Simulation summary

crystal	space group	system	theory	remark	result
gaseous SiCl2(NMe2)	-	name: dichloro(dimethylamido)silicon	binary-encounter-Bethe (BEB) theory on G0W0 levels//ωB97X-D3(BJ)	not checked against measurements	total electron-impact ionization cross section at 10 eV 0.264 Å²; total electron-impact ionization cross section at 12 eV 0.781 Å²; total electron-impact ionization cross section at 15 eV 2.75 Å²; total electron-impact ionization cross section at 20 eV 6.98 Å²; total electron-impact ionization cross section at 30 eV 12.9 Å²; total electron-impact ionization cross section at 50 eV 17.5 Å²
α-quartz SiO₂	P3₂21	C on the O site next to K at an interstitial site, charge +1, spin 1, about C1 symmetry, nucleus: C with 2 Si at 1.82 Å and 1 K at 2.75 Å, part of the defect and with the most spin	r2SCAN on HSE06 geometries	-	net spin on the atom (in its Voronoi cell) 1.683 electrons
bare SnO₂(110) in the rutile structure	-	band of the Mo-O stretch of O bonded to Mo and Sn (one mode per cell) at the reacting site after the step MoO2Cl2 → MoO2Cl* + Cl*, supercell cross-section 1.3 nm²	r2SCAN+rVV10	such values missed their lab check in r2SCAN+rVV10; the product may have lower forms	harmonic wavenumber 794 cm-1
gas-phase WOF₄ + (CH₃)₂NNH₂ ⟶ WO(CH₃N(CH₃)NH)F₃ + HF	-	-	r2SCAN-D4//ωB97X-D3(BJ)	the same calculation in ωB97M-V missed its lab check on transition metals' reaction enthalpies	reaction enthalpy at 298 K 5.5 kJ/mol